Ge(100)(2×1) with 0.5 ML OH and 0.5 ML H paired on each dimer, with OH confined to one side of the row, surface Ge atom (bonded to 3 Ge, and to C of the adsorbate; 1.6 Å below the adsorbate-free surface's top heavy atom) beside reacted InMe3 (split into C2H6In (on O) and CH3 (on Ge)), coverage 0.78 per nm² / r²SCAN ΔSCF on r²SCAN+rVV10 geometries (remark: its lab check passed, but had no case like this; a 3p hole stands in for the 3d one; other products may be lower) / EB(Ge 3d5/2) (adsorbate-free surface E_vac = 0, calibrated to one experimental line): 34.00 eV / Ge 3d5/2 core-level shift with respect to the substrate line: 0.16 eV / initial-state component of the Ge 3d5/2 binding energy shift with respect to the substrate line: 0.00 eV / final-state relaxation term in BE(Ge 3d5/2) − BE(substrate Ge 3d5/2): 0.16 eV